Task: estimate the r²SCAN result for cubic Laves phase PuNi₂.
Answer: magnetic moment 0.00 Bohr magnetons per atom